{"compound": "gaseous Mg(OH)(hfac)", "system": "name: (hexafluoroacetylacetonato)(hydroxo)magnesium", "method": "ωB97M-V//ωB97X-D3(BJ)", "C 2p component of the MO emptied upon vertical ionization [%]": 54, "O 2p component of the MO emptied upon vertical ionization [%]": 42, "r_rms (ionized orbital, vertical ionization) [angstrom]": 1.9}
{"compound": "gaseous Cu(thd)2", "system": "name: bis(2,2,6,6-tetramethyl-3,5-heptanedionato)copper", "method": "ωB97M-V//ωB97X-D3(BJ)", "C 2p component of the MO emptied upon vertical ionization [%]": 58, "O 2p component of the MO emptied upon vertical ionization [%]": 37, "r_rms (ionized orbital, vertical ionization) [angstrom]": 2.0}